Calculated properties

| compound | space group | theory | result |
|---|---|---|---|
| orthorhombic NaBaPtH₅ | Imm2, no. 44 | GGA-PBEsol | lowest eigenvalue of the piezoelectric strain tensor d_3jk (field along polar axis 3) -12.3 pC/N; largest thin-film transverse piezoelectric coefficient e31,f 0.62 C/m2; max. harvester FoM e31,f²/ε 3.6 GPa |
| NaSnF3 | P63mc | GGA-PBEsol | lowest eigenvalue of the piezoelectric strain tensor d_3jk (field along polar axis 3) 3.1 pC/N; max. thickness-shear k² 32.2 %; largest thin-film transverse piezoelectric coefficient e31,f 0.34 C/m2; max. harvester FoM e31,f²/ε 1.8 GPa |